DFT results

r²SCAN+rVV10, averaged at 300 K gives AgNbS2 [P63/mmc] a mean hole effective mass mh* of 1.44 m0. r²SCAN+D3 gives SrAlSiH [P-3m1] a V/N of 19.0 Å³ per atom. r²SCAN+rVV10, from the optical spectrum predicts that InTe [P63/mmc] has a free-carrier plasma energy of 4.85 eV. DFT-HSE06 predicts that Ra₂AuBi [Fm-3m] has a computed smallest direct gap of 1.16 eV. rev-vdW-DF2 predicts that MgGa2Sb2Te [P63/mmc] has a V/N of 30.9 Å³ per atom. a calculation of effective masses (r²SCAN on HSE06's structure, without spin-orbit coupling) predicts that chalcopyrite silver selenogallate [I-42d] has a hole effective mass in the lightest direction of 0.37 m0, a highest hole effective mass in any crystal direction of 0.90 m0, a VB1–VB2 splitting at the VBM of 0.26 eV, a minimum energy separation to the next conduction band for states near the CBM of 1.94 eV, a smallest energy separation to the next band among states near the valence band maximum of 0.18 eV and a mean m* of the heavier charge carrier (r²SCAN) of 0.61 m0. HSE06, on the structure from r²SCAN, of the electrons alone, at long wavelengths predicts that NaSbBr3F [P-1] has an optical birefringence from the HSE06 hybrid functional of 0.402 and a n_HSE06 of 1.902. DFT-r2SCAN predicts that Cs2(N3)Cl [I4/mmm] has a V/N of 27.6 Å³ per atom. DFT-r2SCAN predicts that CaIr₂Si₂ [I4/mmm] has a spin polarization of the current (negative for minority spin) of 0.0 %. DD-r²SCANH with spin-orbit coupling gives CuAl₅Se₈ [F-43m] a computed bandgap energy of 1.90 eV. DFT-r2SCAN gives KMnTe₂ [I-4m2] a formation energy from the elements of -0.74 eV per atom. r²SCAN+rVV10 predicts that Ba₂AgAuP₂ [P-6m2] has a total magnetic moment per atom of 0.00 Bohr magnetons per atom. r²SCAN, of the electrons alone, at long wavelengths gives RbVMoO6 [P1] a real part of the refractive index of 2.175 and a birefringence δ of 0.198. DFT-r2SCAN gives cubic Laves phase ThMg₂ a volumetric mass density of 5.95 g cm⁻³, a ΔE vs. competing phases of 4 meV/atom, an atomisation energy per atom of 3.12 eV per atom and a density of states at the Fermi energy of 0.84 per eV per atom. DFT-HSE06 gives In₅Cr₃O₁₂ [I2₁3] a V/N of 11.8 Å³ per atom. DFT-r2SCAN gives InHf₄N₃ [P6₃/mmc] a V/N of 14.1 Å³ per atom.